Computed values

AlN, Zn(Al)-Ge(Al) associate, charge +1, spin 1/2, about C1 symmetry, nucleus: Al with 4 N at 1.87 to 1.90 Å, 1.9 Å from the atom with the most spin, the higher in isotropic coupling's size of 2 such / DD-PBE0 on HSE06 geometries (remark: the isotropic part lacks core polarization) / a_iso(²⁷Al): -23.9 MHz / ²⁷Al anisotropic hyperfine constant b (A∥ = a + 2b): 0.98 MHz
TaCl5 adsorption on GaN(0001) covered by OH on 0.75 and H2O on 0.25 of the top Ga atoms, molecular adsorption, coverage 0.95 nm⁻² / r2SCAN+rVV10 in VASP (remark: not checked against measurements; the slab has an unscreened polarization field; the surface is metastable, as it has a lower form; a bond of the surface opens) / adsorption energy E_ads (negative = exothermic): -1.94 eV
amorphous InGaO_x (In/Ga = 1/1), O atom (bonded to 2 In and 2 Ga at 1.88 to 2.26 Å), defect-free, melt-quenched sample 8 / DFT (r2SCAN) (remark: such values missed their lab check; a learned potential made the glass) / ¹⁷O quadrupole coupling constant (C_Q): 2.25 MHz / asymmetry parameter η of the electric field gradient tensor: 0.32
a-In2O3, In atom (bonded to 5 O at 2.10 to 2.20 Å), defect-free, melt-quenched sample 7 / DFT (r2SCAN) (remark: such values missed their lab check, which had only other elements; a learned potential made the glass) / C_Q(¹¹⁵In): 154 MHz / asymmetry parameter η of the electric field gradient tensor: 0.31
atomic H adsorbed on Ni-terminated δ-Ni2Si(100) (axes b < a < c) precovered with 6.7 I per nm², 1.05 nm² cell / RPBE//rev-vdW-DF2 (remark: the same calculation in rev-vdW-DF2 missed its lab check on clean surfaces) / formation energy relative to H2(g): -0.02 eV / E_ads − E_ads(clean surface), positive if weaker: 0.17 eV
aqueous oxidation of the Si-H bond of SiH-H on an edge of a ten-atom cage cut from silicon and capped with H, as on a (100) face (a cluster model of silicon) by H2SO5, 3 extra explicit H2O, preassociated etchant at 1 mol/L, concerted oxidation / PBE0-D3(BJ)/SMD//B3LYP-D4 (remark: this method missed its lab check) / ΔG_RC relative to isolated reactants (T = 25 °C): 29.3 kJ mol⁻¹ / ΔG_TS relative to separated reactants, Si-O formation, H-O formation, Si-H scission, O-O scission and H transfer, 25 °C: 105.9 kJ mol⁻¹ / Gibbs energy ΔG of the post-reactive complex relative to the reactants at infinite separation (25 °C): -400.7 kJ mol⁻¹
HfO2 on Si(001) with an interfacial SiO2 layer, Hf atom (bonded to 4 O at 1.99 to 2.30 Å and 1 Hf at 3.37 Å; 1.8 Å from the defect's centre; 4.6 Å into the amorphous HfO2 from the SiO2/HfO2 interface nearest the channel's upper face) at an O vacancy (charge 0; 4.5 Å into the amorphous HfO2 from the SiO2/HfO2 interface nearest the channel's upper face) in a stack / PBEsol ΔSCF on HSE06 geometries (remark: atoms' shifts narrowly missed their lab check; one small model of the interface; a final state kept from drawing electrons into an empty level; the frozen core made Hf's shifts 21% too large in test molecules) / core-level shift (CLS) of Hf 4f from its mean binding energy inside the pristine (defect-free) amorphous HfO2: -0.58 eV / initial-state contribution to the Hf 4f core-level shift relative to the mean line position inside defect-free amorphous HfO2: -0.26 eV / Hf 4f CLS, screening part (ref. mean line inside defect-free a-HfO2): -0.32 eV
the gas-phase reaction [AlMe2Et]2 → 2 AlMe2Et / a collision-limit estimate on ωB97M-V//PBE0-D3(BJ) (remark: not checked against measurements; at the collision or kT/h limit) / log10 of the upper-bound first-order rate constant (s⁻¹) in the high-pressure limit at 300 °C: 13.1
orthorhombic TiSi (Pnma), Al(Si) center, chemical-potential range limited by precipitation of the pure elements or by vacancies forming spontaneously, without other compounds as competing phases / RPBE on r2SCAN geometries (remark: not checked against measurements) / heat of solution of bulk aluminum at the Ti-rich limit: -0.65 eV / heat of solution of bulk aluminum at the Si-rich limit: 0.83 eV
gaseous Rh(NH2)3 / ωB97X-D3(BJ) / permanent electric dipole moment (μ): 0.00 D
Cu (Fm-3m), Ni-B pair (Ni on Cu's site and interstitial B), 108-site supercell, 3.13 Å apart, sharing 3 host neighbours, B beside 6 Cu / DFT (r2SCAN) / Ni site moment, m(Ni): 0.00 Bohr magnetons / B site moment, m(B): 0.00 Bohr magnetons
oxidation of the Zn–Te bond in the ZnTe cluster model Zn(OH)(H2O)2-TeH by Br2 in aqueous solution, 3 more waters included explicitly, 1 mol dm⁻³ etchant, oxidation proceeds stepwise / r2SCAN-D4/SMD//B3LYP-D4 (remark: this method missed its lab check; the metal has fewer neighbors than in many solids, so may react far more easily than its film; the metal may hold too few waters; ωB97M-V's barriers on metals are below measured ones) / Gibbs free energy of activation ΔG‡ at 25 °C for the greatest climb from the reactants or any previously reached minimum: 17.7 kJ mol⁻¹ / log10 of the Eyring rate constant per bond (s⁻¹) at 25 °C and 1 M etchant: 9.7
the reaction Al(C2H5)3* → Al(C2H5)2* + C2H5* on Al-terminated θ-CuAl2(001) precovered with 2.2 hfac per nm², 1.83 nm² cell, hfac: hexafluoroacetylacetonate / r2SCAN+rVV10//rev-vdW-DF2 (remark: the same calculation in rev-vdW-DF2 missed its lab check on clean surfaces' barriers; the barrier may be too high, as the path starts above the reactants' lowest state; the surface itself rearranges; counts from the reactant's rearranged layer; the top may be too high, as its layer is in a higher form than the reactant's; the search may have missed a lower arrangement of the layer; any barrier to entering the layer is left out; only an estimate, as no saddle converged) / TS energy vs. gas-phase reactant: -0.40 eV
gaseous V(OiPr), name: isopropoxovanadium / G0W0@ωB97X-D3(BJ)//ωB97X-D3(BJ) (remark: not checked against measurements) / E_B of occupied level 13 (numbered from the HOMO, degenerate levels grouped): 22.4 eV / E_B of occupied level 14 (numbered from the HOMO, degenerate levels grouped): 24.1 eV / E_B of occupied level 15 (numbered from the HOMO, degenerate levels grouped): 29.5 eV
HI* → H* + I* step on Si-terminated NiSi2(111) carrying a preadsorbed iodine density of 6.9 per nm², 1.15 nm² of surface per periodic cell / RPBE//rev-vdW-DF2 (remark: the clean surface's value is doubtful) / ΔE_a,app (covered − clean), with gas-phase reference states: 0.63 eV
F-terminated Si(111) (one F per top Si atom) with 10.4 F per nm² additionally adsorbed, reaction 1/2 F2(g) → F(surface), simulation cell with a 1.15 nm² cross-section parallel to the surface / RPBE//r2SCAN+rVV10 (remark: r2SCAN+rVV10 missed its lab check on metals; a rebuilt layer, which a real surface needn't reach) / mean reaction energy between zero coverage and this coverage: -3.58 eV / coverage-averaged reaction energy, 6.9 nm⁻² → this coverage: -3.88 eV
an extra Zn atom in amorphous W39Si23N38, relaxed from the largest voids, mean over sites / DFT (r2SCAN) (remark: this method missed its lab check; a learned potential made the glass; an estimate, as the glass settled further at some sites; the glass settled further at some sites; single hops understate the barrier to diffusion) / solution energy at the saddle point of the lowest-barrier hop, relative to bulk Zn: 1.62 eV
4H-SiC, complex of vanadium incorporated on the Si sublattice and C on the Si site, 4H polytype, charge -1, spin 1, on the quasi-cubic site of Si and the quasi-cubic site of Si, about C1 symmetry, nucleus: Si with 4 C at 1.85 to 1.91 Å, 3.06 Å from the atom with the most spin / hybrid DFT (HSE06) (remark: the isotropic part lacks core polarization) / ²⁹Si Fermi contact term: -18.0 MHz / ²⁹Si anisotropic HFCC A_aniso (A∥ = A_iso + 2A_aniso): -0.82 MHz
reactant complex of the gas-phase ligand exchange Ni(acac)2 + SiH(CH3)3 → NiH(acac) + Si(CH3)3(OC(CH3)(CHC(CH3)(O))), triplet; acac: acetylacetonate / ωB97X-D3(BJ) / internuclear distance R(Ni–Si) of the additional bond between the two reactant fragments: 3.08 Å / Mayer bond order for the additional inter-reactant Ni-Si bond: 0.14 / sum of Hirshfeld atomic charges Σq over the fragment from reactant 1: -0.07 e / net spin population (α − β) on the first reactant moiety: 1.96
amorphous mixed oxide of indium, gallium and zinc in the atomic proportions 5:1:6, Zn atom (bonded to 4 O; 3.41 Å from the defect) at an O vacancy (charge +2; the missing O was bonded to 3 In and 1 Ga; nearest metals In at 2.4 Å, In at 2.5 Å, Ga at 2.6 Å, In at 2.8 Å and Zn at 3.4 Å) / LAK on r2SCAN geometries (remark: such values missed their lab check; a learned potential made the glass) / ⁶⁷Zn NMR quadrupolar coupling parameter C_Q: 17.3 MHz
monoclinic ZrO2 (P2_1/c), Os(Zr) center, charge -1, spin 1/2, about C1 symmetry, nucleus: Os with 6 O at 2.01 to 2.21 Å, part of the defect and with the most spin / hybrid DFT (HSE06) / spin density integrated over the atom's Voronoi cell: 0.821 electrons / atomic s spin population ρ_s (PAW sphere): 0.049 electrons / site-projected net spin of p character (PAW sphere): 0.006 electrons / d-orbital spin population in the atom's PAW sphere: 0.795 electrons / N_f↑ − N_f↓ in the atom's PAW sphere: -0.003 electrons
amorphous In-Ga-Zn oxide (In:Ga:Zn = 1:4:1), In atom (bonded to 6 O; 3.97 Å from the defect) at interstitial H (charge -1; as a hydroxyl; nearest metals Ga at 2.4 Å, In at 2.7 Å, Ga at 3.0 Å, Ga at 3.3 Å and Ga at 3.4 Å) / DFT (r2SCAN) (remark: such values missed their lab check, which had only other elements; a learned potential made the glass; metals trap two of the electrons, and in HSE06 such forms are almost never as stable as charge +1; includes a lasting rearrangement of the glass) / C_Q(¹¹⁵In): -146 MHz / asymmetry parameter η of the electric field gradient tensor: 0.79
a-Al2O3 on a-InGa3Zn2O8, O atom (bonded to 1 S at 1.67 Å and 2 Al at 1.93 to 1.99 Å; bonded to the added S; 0.1 Å into the amorphous InGa3Zn2O8 from the interface) at an O vacancy with added S (charge +2; 1.4 Å into the amorphous InGa3Zn2O8 from the interface) in a stack / r2SCAN ΔSCF on HSE06 geometries (remark: atoms' shifts narrowly missed their lab check; one small model of the interface; includes a wider rearrangement of the stack; an unsure alignment; atoms move off their sites) / O 1s core-level shift (CLS) referenced to the same atom in the defect-free cell: 2.67 eV
amorphous In-Ga oxide (In:Ga = 3:1), O atom (neighbours Ga at 1.91 Å (which has 4 O), Ga at 2.03 Å (5 O), In at 2.31 Å (6 O), In at 2.34 Å (5 O); 2.53 Å from the defect) at an O vacancy holding one H (charge +1; as H on metal; the missing O was bonded to 3 In and 1 Ga; nearest metals In at 2.0 Å, In at 2.1 Å, Ga at 2.1 Å, In at 2.7 Å and Ga at 3.7 Å) / DFT (r2SCAN) (remark: such values missed their lab check; a learned potential made the glass) / ¹⁷O quadrupole coupling constant (C_Q): 2.38 MHz / asymmetry parameter η of the electric field gradient tensor: 0.60
GaP, Si(Ga)-O(P) associate, charge +1, spin 1/2, about Cs symmetry, nucleus: Ga with 4 P at 2.36 to 2.37 Å, 3.78 Å from the atom with the most spin, mean of 2 alike / DD-PBE0 on HSE06 geometries (remark: this charge is never the stable one) / spin density integrated over the atom's Voronoi cell: 0.016 electrons
heavily Mg-doped 4H-SiC (P6_3mc) with 6.25% substitution on the C sublattice (3.0×10²¹ cm⁻³), periodic array of neutral dopants, site beside 4 Si (quasi-cubic), at the undoped r2SCAN lattice, site symmetry 1, no spin-orbit coupling / HSE06 on r2SCAN geometries (remark: not checked against measurements; the structure may be peculiar to so small a cell; another form is close in energy, and other methods may prefer it) / theoretical second in-gap impurity band from the bottom, centroid E − E_VBM: 2.54 eV / theoretical E_min − E_VBM of the second-lowest impurity band in the gap: 2.39 eV / theoretical E_top(second-lowest impurity band, in gap) − E_VBM: 2.71 eV / filling of the second-lowest dopant-induced band in the gap: 100 % / Mg weight of the second-lowest in-gap impurity band: 6 % / share on Mg's neighbours of the second-lowest impurity band in the gap: 43 %
AlSb (110) surface, otherwise clean, reaction H2(g) + CH3* → H* + CH4(g) (exchange with a surface group; the molecule's H atom bonds to the surface group's C atom, and the rest of the molecule stays on the surface) at a surface Al atom, H on an adjacent Sb, 1.61 nm² surface cell / transition-state theory on r2SCAN+rVV10 (remark: not checked against measurements) / log10 r (r in s⁻¹ per free site), from the gas phase at 1 Torr and 400 °C: -5.6 / log10 r (r in s⁻¹ per free site), from the gas phase at 1 Torr and 550 °C: -4.0 / log10 r (r in s⁻¹ per free site), from the gas phase at 1 Torr and 700 °C: -2.9
diamond(111), with one H on each top C atom, after adsorbing 2.3 H per nm², removal of one surface atom as CH4(g), 0.88 nm² cell / rev-vdW-DF2//r2SCAN+rVV10 (remark: not checked against measurements; a rebuilt layer, which a real surface needn't reach; an upper bound) / lowest-energy removal cost among the sites examined, any ligands taken off the surface: 3.15 eV
Ti2N (P42/mnm), Ca on Ti's site, rich limits set by the pure elements or spontaneous vacancies, ignoring other compounds / optB86b-vdW on r2SCAN geometries (remark: not checked against measurements) / heat of solution of bulk calcium at the Ti-rich limit: 2.85 eV / heat of solution of bulk calcium at the N-rich limit: 0.67 eV
hydrogenated amorphous silicon-carbon alloy (a-SiC:H) with 42 at.% H (model composition Si40C44H60), reaction Si-H + CH3OH → Si-OCH3 + H2 of one molecule with one Si-H bond, at one 1.5 Å bond picked for a low transition state and for a low product, with the attacked Si bonded to 1 H and 3 C, and the leaving H to 1 Si / r2SCAN on r2SCAN+rVV10 geometries (remark: not checked against measurements; the glass is a bond-switching model) / E(pre-reaction complex) − E(empty glass) − E(free molecule): 0.16 eV
bare Rh(111), band of the Rh-O stretch of O bonded to Mo and Rh (2 modes per cell) at the reacting site before the step MoO2Cl* → MoO2* + Cl* (earlier: MoO2Cl2 dissociates at its bond to Cl), 1.0 nm² cell / rev-vdW-DF2 (remark: not checked against measurements) / per-cell infrared absorption intensity for light polarized normal to the surface: 3.5 km/mol
hydroxylated Al2O3(0001) of the α phase, with 15.3 bridging OH groups per nm², reaction O-ZnEt* + H2O → O-Zn(OH)* + C2H6 (co-reactant's ligand exchange; following O-H* + ZnEt2 → O-ZnEt* + C2H6; the grafted Zn is bonded to one O and two OH of the surface), calculated in a cell of 1.37 square nanometers / r2SCAN+rVV10 (remark: the reference surface relaxed to a lower form) / E_HOMO − E_vac of the slab after the reaction step with any gaseous product removed: -6.04 eV / post-reaction slab LUMO (vs. vacuum, any volatile product removed): -1.12 eV / post-step minus pre-step surface dipole moment per cell (outward positive, any released gas excluded): -0.14 e Å